DFT results

When a surface Zr atom (bonded to 6 O, and to O of the adsorbate; 1.6 Å below the adsorbate-free surface's top heavy atom) beside the adsorbed product of the step OH* + MeSO3H → O3SMe* + H2O on hydroxylated monoclinic ZrO2(-111), with 4.5 bridging OH per nm² (coverage 0.75 per nm²) is calculated with r²SCAN ΔSCF on r²SCAN+rVV10 geometries (remark: its lab check passed, but had no case like this; the product may have lower forms; less sure for a transition metal in a compound), the core-level Zr 3d5/2 binding-energy shift (relative to the substrate's own line) is -0.26 eV, the initial-state part of the Zr 3d5/2 shift (relative to the substrate's own line) is -0.39 eV and the final-state (screening) part of the Zr 3d5/2 shift (relative to the substrate's own line) is 0.13 eV.
When a Zr atom (in C9H24N3Zr; bonded to 3 N, and to 2 O of the surface) of the adsorbed product of the step O-H* + Zr(NEtMe)4 → O-Zr(NEtMe)3* + HNEtMe on α-cristobalite SiO₂(101) surface with 4.9 single silanol groups per nm² (surface concentration Γ = 0.61 nm⁻²) is calculated with PBEsol ΔSCF on r²SCAN+rVV10 geometries (remark: not checked against measurements; the product may have lower forms; less sure for a transition metal in a compound), the core-level Zr 3d5/2 binding-energy shift (relative to Zr bonded to 4 N in gaseous Zr(NEtMe)4) is 0.86 eV.